Calculated properties

With r²SCAN+rVV10, we obtain for 1T-CoTe2 an unscreened Drude plasma energy of 4.64 eV, a smallest principal Drude plasma energy ħω_p of 3.41 eV, a lowest-energy plasmon of 19.13 eV, a solar absorptance of an opaque sample of 44 %, a visible light transmission (VLT) through a 10 nm film of 23 % and a hyperbolic spectral bandwidth Δ(ħω) of 0.00 eV.
Calculations on SrCaMg2Bi4 [I4mm] with r²SCAN+rVV10 yield an unscreened Drude plasma energy of 4.23 eV, a smallest principal Drude plasma energy ħω_p of 0.39 eV, a lowest-energy plasmon of 1.69 eV, an optical transparency window width ΔE above the plasmon of 0.00 eV, a solar absorptance of an opaque sample of 51 % and a visible light transmission (VLT) through a 10 nm film of 44 %.
Calculations on V3Al2N [P4_132] with r²SCAN yield an unscreened Drude plasma energy of 1.44 eV, a lowest-energy plasmon of 18.47 eV, a solar absorptance of an opaque sample of 44 %, a visible light transmission (VLT) through a 10 nm film of 26 % and an average interband dielectric loss factor ε″ over the 800–2500 nm band of 45.
With r²SCAN+rVV10, we obtain for In3Te2Se [I4/mmm] an unscreened Drude plasma energy of 6.13 eV, a smallest principal Drude plasma energy ħω_p of 5.98 eV, a lowest-energy plasmon of 1.72 eV, an optical transparency window width ΔE above the plasmon of 0.06 eV, a solar absorptance of an opaque sample of 39 % and a visible light transmission (VLT) through a 10 nm film of 44 %.
Calculations on Sc4Cu3Ga16 [P4/mmm] with r²SCAN yield an unscreened Drude plasma energy of 4.18 eV, a smallest principal Drude plasma energy ħω_p of 3.45 eV, a lowest-energy plasmon of 14.47 eV, a −ε_1/ε_2 at 633 nm of 0.22, a solar absorptance of an opaque sample of 31 % and a visible light transmission (VLT) through a 10 nm film of 13 %.
Calculations on Mg2Pt2Zn3 [C2/m] with r²SCAN yield an unscreened Drude plasma energy of 6.78 eV, a smallest principal Drude plasma energy ħω_p of 5.82 eV, a lowest-energy plasmon of 11.79 eV, a −ε_1/ε_2 at 633 nm of 1.6, a solar absorptance of an opaque sample of 23 % and a visible light transmission (VLT) through a 10 nm film of 38 %.
With r²SCAN, we obtain for Hf4GeSiC2 [P-6m2] an unscreened Drude plasma energy of 4.85 eV, a smallest principal Drude plasma energy ħω_p of 4.17 eV, a lowest-energy plasmon of 19.98 eV, a solar absorptance of an opaque sample of 45 %, a visible light transmission (VLT) through a 10 nm film of 23 % and a hyperbolic spectral bandwidth Δ(ħω) of 0.00 eV.
With r²SCAN, we obtain for Ba2Cu3AuSb4 [P-4m2] an unscreened Drude plasma energy of 4.35 eV, a smallest principal Drude plasma energy ħω_p of 2.31 eV, a lowest-energy plasmon of 12.16 eV, a solar absorptance of an opaque sample of 48 %, a visible light transmission (VLT) through a 10 nm film of 28 % and a hyperbolic spectral bandwidth Δ(ħω) of 0.13 eV.